4H-silicon carbide (space group P6_3mc, No. 186), N_i defect, 4H polytype, charge -1, no free-carrier scattering, 1e20 defects/cm³
functional: PBEsol (partly with r2SCAN force constants) + T-matrix and Boltzmann transport
remark: the same calculation in r2SCAN missed its lab check on dopants that give free carriers; the defect's scattering is probably a little low; from a small supercell, whose images affect the defect strongly
κ_lat perpendicular to c at 300 K: 163 W/m-K
lattice contribution to the thermal conductivity in the c direction at 300 K: 152 W/m-K